Computed values

a-InGaZnO4, O atom (bonded to 1 In, 1 Ga and 2 Zn at 1.91 to 2.35 Å), pristine structure from quench run 7 by HSE06 on r²SCAN geometries (remark: such values missed their lab check; a learned potential made the glass) => nuclear quadrupole coupling constant C_Q of ¹⁷O -1.25 MHz
amorphous indium gallium zinc oxide with an atomic ratio of In:Ga:Zn = 1:1:4, O atom (bonded to 4 Zn; 3.03 Å from the defect) at interstitial H (charge -1; as H on metal; nearest metals Zn at 1.7 Å, Zn at 1.7 Å, In at 2.8 Å, Ga at 3.0 Å and Zn at 3.4 Å) by LAK on r²SCAN geometries (remark: such values missed their lab check; a learned potential made the glass; usually not the lowest form at this charge) => nuclear quadrupole coupling constant C_Q of ¹⁷O 3.55 MHz
amorphous indium gallium zinc oxide with an atomic ratio of In:Ga:Zn = 1:3:6, O atom (bonded to 1 Ga and 2 Zn; 3.01 Å from the defect) at an O vacancy (charge +2; the missing O was bonded to 1 Ga and 2 Zn; nearest metals Ga at 1.8 Å, Zn at 2.6 Å, Zn at 3.0 Å, Zn at 3.3 Å and Zn at 3.5 Å) by HSE06 on r²SCAN geometries (remark: such values missed their lab check; a learned potential made the glass; includes a lasting rearrangement of the glass) => nuclear quadrupole coupling constant C_Q of ¹⁷O 5.43 MHz
amorphous In-Zn mixed oxide with a molar In-to-Zn ratio of 1:3, O atom (bonded to 1 In and 3 Zn at 1.95 to 2.11 Å), pristine structure from quench run 4 by LAK on r²SCAN geometries (remark: such values missed their lab check; a learned potential made the glass) => nuclear quadrupole coupling constant C_Q of ¹⁷O -1.73 MHz
amorphous In-Ga-Zn oxide (In:Ga:Zn = 1:3:2), O atom (bonded to 2 Ga and 1 Zn; 3.60 Å from the defect) at interstitial H (charge +1; as a hydroxyl; nearest metals Ga at 2.4 Å, Ga at 2.5 Å, Ga at 2.5 Å, Ga at 2.7 Å and In at 3.2 Å) by LAK on r²SCAN geometries (remark: such values missed their lab check; a learned potential made the glass) => nuclear quadrupole coupling constant C_Q of ¹⁷O 3.92 MHz
amorphous indium gallium zinc oxide with an atomic ratio of In:Ga:Zn = 2:1:1, O atom (bonded to 2 In and 2 Ga; to 1 In and 2 Ga without the defect; 3.02 Å from the defect) at an O vacancy holding one H (charge -1; as H on metal; the missing O was bonded to 1 In, 1 Ga and 2 Zn; nearest metals In at 1.8 Å, Zn at 2.0 Å, Zn at 2.3 Å, Ga at 2.7 Å and Ga at 3.5 Å) by r2SCAN (remark: such values missed their lab check; a learned potential made the glass; it may ionize in a larger cell; metals trap two of the electrons, and in HSE06 such forms are almost never as stable as charge +1) => nuclear quadrupole coupling constant C_Q of ¹⁷O 3.50 MHz, asymmetry parameter of the nuclear quadrupole interaction 0.86
amorphous indium gallium zinc oxide with an atomic ratio of In:Ga:Zn = 5:1:6, O atom (bonded to 2 In and 2 Zn at 1.97 to 2.41 Å), pristine structure from quench run 4 by r²SCAN with semicore states (remark: such values missed their lab check; a learned potential made the glass) => nuclear quadrupole coupling constant C_Q of ¹⁷O 3.31 MHz
amorphous In-Ga-Zn oxide (In:Ga:Zn = 2:2:1), O atom (bonded to 3 In and 1 Ga at 1.97 to 2.25 Å), defect-free, quenched sample 8 by HSE06 on r²SCAN geometries (remark: such values missed their lab check; a learned potential made the glass) => nuclear quadrupole coupling constant C_Q of ¹⁷O 1.14 MHz